Task: estimate the r2SCAN result for Zn2(SeO3)F2 in #62.
Answer: strongest Raman line 836 cm-1, strongest Raman line percent of area 43, strongest Raman line efficiency 220 ×10⁻⁹ per cm per sr, total Raman efficiency 510 ×10⁻⁹ per cm per sr and mean electronic permittivity 3.22

Q: What does r2SCAN give for double perovskite Ca2MgTeO6?
A: The strongest Raman line is 741 cm-1, the strongest Raman line percent of area is 66, the strongest Raman line efficiency is 250 ×10⁻⁹ per cm per sr, the total Raman efficiency is 370 ×10⁻⁹ per cm per sr and the mean electronic permittivity is 3.45.

Q: What does r2SCAN give for In2Si2O7 in #227?
A: The strongest Raman line is 638 cm-1, the strongest Raman line percent of area is 56, the strongest Raman line efficiency is 50 ×10⁻⁹ per cm per sr, the total Raman efficiency is 88 ×10⁻⁹ per cm per sr and the mean electronic permittivity is 3.89.

Task: estimate the r2SCAN+rVV10 and r2SCAN result for In3AsTeSe2 in Cm.
Answer: strongest Raman line 74 cm-1, strongest Raman line percent of area 29, strongest Raman line efficiency 5300 ×10⁻⁹ per cm per sr, total Raman efficiency 19000 ×10⁻⁹ per cm per sr and mean electronic permittivity 8.40

Task: estimate the r2SCAN result for delta′-NbN.
Answer: strongest Raman line 173 cm-1

Q: What does r2SCAN give for LiDyS2 in R-3m?
A: The strongest Raman line is 288 cm-1, the strongest Raman line percent of area is 60, the strongest Raman line efficiency is 370 ×10⁻⁹ per cm per sr, the total Raman efficiency is 620 ×10⁻⁹ per cm per sr and the mean electronic permittivity is 5.38.

Task: estimate the r2SCAN result for CaSc2ZrO6 in R3.
Answer: strongest Raman line 527 cm-1, strongest Raman line percent of area 22, strongest Raman line efficiency 100 ×10⁻⁹ per cm per sr, total Raman efficiency 470 ×10⁻⁹ per cm per sr and mean electronic permittivity 4.17

Q: What does r2SCAN give for scheelite SrWO4 in #88?
A: The strongest Raman line is 931 cm-1, the strongest Raman line percent of area is 37, the strongest Raman line efficiency is 240 ×10⁻⁹ per cm per sr, the total Raman efficiency is 650 ×10⁻⁹ per cm per sr and the mean electronic permittivity is 3.34.

Q: What does r2SCAN give for Ag2AlBS4 in #82?
A: The strongest Raman line is 306 cm-1, the strongest Raman line percent of area is 31, the strongest Raman line efficiency is 350 ×10⁻⁹ per cm per sr, the total Raman efficiency is 1100 ×10⁻⁹ per cm per sr and the mean electronic permittivity is 6.06.

Q: What does r2SCAN give for CuPN2 in I-42d?
A: The strongest Raman line is 607 cm-1, the strongest Raman line percent of area is 71, the strongest Raman line efficiency is 1100 ×10⁻⁹ per cm per sr, the total Raman efficiency is 1500 ×10⁻⁹ per cm per sr and the mean electronic permittivity is 6.07.

Task: estimate the r2SCAN result for Ba2CuO2Cl in R-3m.
Answer: strongest Raman line 255 cm-1, strongest Raman line percent of area 87, strongest Raman line efficiency 240 ×10⁻⁹ per cm per sr, total Raman efficiency 270 ×10⁻⁹ per cm per sr and mean electronic permittivity 3.50

Task: estimate the r2SCAN+rVV10 and r2SCAN result for BaAg2SnSe3S in #1.
Answer: strongest Raman line 208 cm-1, strongest Raman line percent of area 39, strongest Raman line efficiency 6000 ×10⁻⁹ per cm per sr, total Raman efficiency 15000 ×10⁻⁹ per cm per sr and mean electronic permittivity 6.91